PdMn$_{3}$Nb$_{2}$ [P6$_{3}$/mmc] / HSE06 / theoretical band gap E$_{g}$: 0.00 eV
Sc$_{3}$HfBe$_{8}$ [Fmmm] / r²SCAN+SOC / volume per atom: 13.6 Å³ per atom
Mg2Ag3PdAl4 [P1] / rMS-RPBEl / N(E) within ~0.2 eV of E$_{F}$: 0.273 states/eV per atom
AlInY$_{3}$N$_{5}$ [R3m] / LDA / formation enthalpy: -1.51 eV/atom
RuWTi$_{2}$N$_{4}$ [P-6m2] / SevenNet-l3i5 (machine-learned potential) (remark: without LO-TO splitting) / ω$_{max}$(Γ): 669 1/cm
Cs2PdS2 [Cmc21] / PET-OMat-S (machine-learned potential) / volume per atom: 31.0 Å³ per atom
Heusler AlRu$_{2}$Ti / SevenNet-0 (machine-learned potential) / formation enthalpy: -0.82 eV/atom
Sr3CoPtO6 [R-3c] / r2SCAN / net spin moment: 0.27 Bohr magnetons per atom